When a 2D form of indium monosulfide is calculated with PW91+SOC, the ionization potential (IP) is 5.78 eV.
When Hf2Nb3SiCN3 in Imm2 is calculated with PBEsol, the near-Fermi-level density of states (DOS, window half-width ≈ 0.2 eV) is 0.471 states/eV per atom.